First-principles data

| crystal | case | functional | remark | solute-induced increase in specific grain boundary resistance [fΩ m²] | specific resistance [fΩ m²] | R̄ [%] | Landauer–Büttiker conductance per unit area [×10¹⁵ S/m²] |
|---|---|---|---|---|---|---|---|
| F at the Σ13 (510)[001] symmetric tilt grain boundary in bcc W | interstitial, 1.3 solute atoms per nm² | PBEsol + spin-orbit coupling + Landauer transport | the same calculation in r2SCAN missed its lab check on pure metals' clean boundaries; may not be converged | 0.517 | 1.46 | 54.2 | 0.3717 |
| S at the Σ = 9 (114)[11̄0] symmetric tilt grain boundary in fcc Rh | substituted for Rh, areal solute concentration 3.26 atoms/nm² | LAK + Landauer transport | the same calculation in r2SCAN missed its lab check on pure metals' clean boundaries; the solute changed the boundary's structure; may not be converged | 0.141 | 0.540 | 56.3 | 1.043 |